Simulation summary

r²SCAN+rVV10 gives a neutral Sb atom on Si's site in clean Si(001)-2×1, with its top layer of P (2.36 nm² cell) (remark: a carrier lies partly on the slab's underside; includes a rearrangement of the surface) a mean length of the Sb atom's bonds to the host (in the third atomic layer (under a dimer row)) of 2.52 Å.